tetragonal ordered In<sub>0.5</sub>Al<sub>0.5</sub>P (space group P-4m2), substitutional platinum impurity at the aluminum site (Pt<sub>Al</sub>) by r2SCAN => Bader charge of the Pt atom (defect charge +2) -0.23 e, Bader charge of the Pt atom (defect charge 0) -0.22 e, Bader charge of the Pt atom (defect charge -2) -0.37 e
3R-moly disulfide (space group R3m), platinum in an interstitial position (Pt<sub>i</sub>) by r²SCAN+rVV10 => Bader charge of the Pt atom (defect charge +1) 0.16 e, Bader charge of the Pt atom (defect charge 0) 0.08 e
cubic ordered Ga<sub>0.25</sub>Al<sub>0.75</sub>P (space group P-43m), substitutional platinum impurity at the gallium site (Pt<sub>Ga</sub>), atomically ordered alloy by r2SCAN (remark: this charge state isn't settled) => Bader charge of the Pt atom (defect charge +1) -0.25 e, Bader charge of the Pt atom (defect charge 0) -0.22 e, Bader charge of the Pt atom (defect charge -1) -0.29 e
zircon (ZrSiO<sub>4</sub>), platinum in an interstitial position (Pt<sub>i</sub>) by r2SCAN => Bader charge of the Pt atom (defect charge +4) 1.49 e, Bader charge of the Pt atom (defect charge +3) 1.13 e, Bader charge of the Pt atom (defect charge +2) 0.73 e, Bader charge of the Pt atom (defect charge +1) 0.26 e, Bader charge of the Pt atom (defect charge 0) -0.28 e, Bader charge of the Pt atom (defect charge -2) -1.00 e